Computed values

According to HSE06 (partly with r2SCAN force constants) + T-matrix and Boltzmann transport, silver on the silicon site (Ag_{Si}) in 3C-SiC (charge q = 0, 2S = 3, n_def = 1×10²⁰ cm⁻³) (remark: the same calculation in r2SCAN missed its lab check; leaves out scattering by the defect's spin or reorientation; may not be converged in the phonon mesh; from a small supercell, whose images affect the defect strongly) has a reduction of the lattice thermal conductivity at 300 K of 62 % and an added thermal resistivity at 300 K of 3.0 m K/kW.

At the r2SCAN + T-matrix and Boltzmann transport level, a vacant Si lattice site in zincblende GeSi (ordered cell, defect charge +2, defect density 1e20 cm⁻³, scattering by free carriers not included) (remark: this method missed its lab check on dopants that give free carriers; the change in the bonds probably reaches beyond the atoms calculated; the real, disordered material conducts heat much less well; a lower structure may have been missed; this charge state may not be the stable one; rough, as an atom is too loosely held to be harmonic; sensitive to a small gap between the defect's levels) shows a reduction of the lattice thermal conductivity at 300 K of 82 % and an added thermal resistivity at 300 K of 35 m K/kW.

According to r2SCAN + T-matrix and Boltzmann transport, Mn on Al's site in wurtzite AlN in P63mc (charge +2, 2 unpaired electrons, no free-carrier scattering, 1e20 defects/cm³, averaged over directions) (remark: this method missed its lab check on dopants that give free carriers; the defect's scattering is probably a little low; leaves out scattering by the defect's spin or reorientation) has a reduction of the lattice thermal conductivity at 300 K of 44 % and an added thermal resistivity at 300 K of 2.3 m K/kW.

According to PBEsol (partly with r2SCAN force constants) + T-matrix and Boltzmann transport, tantalum on the indium site (Ta_{In}) in bixbyite In2O3 (In site with C2 symmetry, charge state +2, free-carrier scattering neglected, defect concentration 1 × 10²⁰ cm⁻³) (remark: the same calculation in r2SCAN missed its lab check on dopants that give free carriers; the defect's scattering is probably a little low) has a reduction of the lattice thermal conductivity at 300 K of 11 % and an added thermal resistivity at 300 K of 9.3 m K/kW.